Calculated properties

r2SCAN predicts that the (101) Sc5PtIn4 surface (P4/mmm) (t_film = 9.6 Å) has an E_surf of 1.34 J/m². LDA predicts that the (110) YB6 surface (Pm-3m) (t_film = 14.4 Å) (remark: doubtful: it includes the strain energy of another functional's geometry) has an E_surf of 3.18 J/m². PBEsol gives a (110) film of ZrO2 (about 7 Å thick, with Hf for the outermost Zr) an electron affinity of 2.59 eV. HSE12s predicts that the (0001) Rb2KAs surface (P6_3/mmc) (t_film = 10.7 Å) has an ionisation energy of 2.04 eV. PBEsol gives the (010) EuF3 surface (Pnma) (t_film = 10.5 Å) a computed band gap of 0.00 eV. SOGGA gives Ca at a substitutional site (CaAu) in Au (Im-3m) (sublattice concentration 1/32) a density of states N(E) averaged over approximately EF ± 0.4 eV of 0.284 states/eV per atom. r2SCAN+D3(BJ) gives the (010) Sc3As2 surface (Pnma) (t_film = 3.9 Å) (remark: doubtful: it includes the strain energy of another functional's geometry) an E_surf of 1.68 J/m². HSEsol gives the (110) Ba2Zr3O8 surface (C2/m) (t_film = 17.2 Å) an electron affinity of 0.98 eV. AM05 gives RbK2Ag3C6 (C2/m) a V/N of 25.4 Å³/atom. r2SCAN gives In on the Ge site (InGe) (next to 3 Ge and 1 Sn) in ordered Sn0.6Ge0.4 (Cm) (sublattice concentration 1/12) a ΔE_sub of -0.16 eV. v2-sregTM gives Cu2Al3 (P-3m1) a density of states N(E) averaged over approximately EF ± 0.4 eV of 0.254 states/eV per atom. WC predicts that SrLaBiZrO6 (R3) has a computed band gap of 3.25 eV. r2SCAN predicts that the (001) RbBeF3 surface (P2_12_12_1) (t_film = 12.5 Å) has an ionisation energy of 7.79 eV. HSE06+D3(BJ) predicts that SnTiPtSe6 (P312) has a computed band gap of 0.81 eV. r2SCAN+rVV10 predicts that a neutral S vacancy defect (VS) in BaFeS2O8 (P-3) (supercell size: 36 atoms) (remark: doubtful) has a total spin moment ms of the cell of 12 μB and a max. atomic spin moment ms of 3.237 μB. r2SCAN predicts that the (110) HfS surface (I4_1md) (t_film = 8.3 Å) has a mean nearest-neighbor separation of 2.545 Å, a height difference between the highest and lowest nuclei in the film of 7.480 Å and a shortest interatomic distance of 2.469 Å. r2SCAN+rVV10 gives the (100) TiPd3 surface (I4/mmm) (t_film = 7.7 Å) a work function Φ of 4.54 eV. PBEsol predicts that Ba2SrNb2O8 (R-3m) has a V/N of 16.6 Å³/atom. PBEsol+DMFT gives the (0001) TaCo2Ni surface (R-3m) (t_film = 6.2 Å) a computed band gap of 0.00 eV. SG4 gives the (010) ordered Mg0.25Zn0.75S surface (Cm) (t_film = 3.8 Å) an ionisation energy of 6.28 eV. HSE06 gives ZrAu2Al (Fm-3m) a computed band gap of 0.00 eV. r2SCAN+rVV10 predicts that a neutral Se interstitial in NbMo3Se6Te2 (P3m1) (36-atom cell, from the pure elements) has an E_form of 1.27 eV. rVV10 gives AlGa3Te10 (P1) (remark: doubtful: it relaxed to a cell whose proportions differ from the given one's by over 8%) a hole effective mass mh* harmonically averaged over directions of 0.274 m_0, a GH of 13.15 GPa, a polycrystalline Young's modulus (Hill) of 33.01 GPa, a highest Γ-point phonon frequency of the simulation cell of 323.8 cm^-1, an alloy formation enthalpy from the C2/m parent compounds Al2Te5 and Ga2Te5 of 0.454 meV/atom and a ν_VRH of 0.255. r2SCAN gives a (010)-oriented slab of Hf3Pt2PdZnIn2 (approximately 13 Å in thickness, {10-10}-oriented in the parent hexagonal frame, aluminum in place of the outermost indium) a density of states N(E) averaged over approximately EF ± 0.2 eV of 0.580 states/eV per atom. r2SCAN gives Sr3Cu2Sn4 (C2/m) a V/N of 28.9 Å³/atom. HSE06 predicts that Li5CuO4 (C2/m) has a unit-cell parameter a of 4.604 Å, a b of 9.147 Å, a cell length c of 4.589 Å, a ρ_calc of 2.886 g cm⁻³, a mean nearest-neighbor separation of 1.883 Å and a lattice angle β of the conventional cell of 105.0 deg. r2SCAN predicts that Sb on the As site (SbAs) in Ga4NPAs2 (Amm2) (sublattice concentration 1/8) has a ΔE_sub of 1.12 eV. r2SCAN predicts that Cl on the B site (ClB) in Ta3B2 (P4/mbm) (sublattice concentration 1/12) has a density of states N(E) averaged over approximately EF ± 0.4 eV of 0.241 states/eV per atom. r2SCAN gives Pb on the Al site (PbAl) in FePd6Al (P4/mmm) (sublattice concentration 1/4) a density of states N(E) averaged over approximately EF ± 0.4 eV of 0.673 states/eV per atom, a spin polarisation in the vicinity of the Fermi level of -19.45 %, a total spin moment ms of the cell of 18.54 μB and a max. atomic spin moment ms of 3.604 μB. PBEsol gives the (100) CaPtGeSi2 surface (I4mm) (t_film = 12.8 Å) a work function Φ of 4.17 eV. mBEEF predicts that Fe on the Os site (FeOs) in OsBr4 (Cmmm) (sublattice concentration 1/6) has a total spin moment ms of the cell of 1.998 μB and a max. atomic spin moment ms of 3.667 μB. HSE06+D3(BJ) gives a neutral Se vacancy defect (Va_Se) (next to 1 Hf and 2 V) in HfVS2Se2 (Cm) (supercell size: 36 atoms) a total spin moment ms of the cell of 8.006 μB and a max. atomic spin moment ms of 1.687 μB.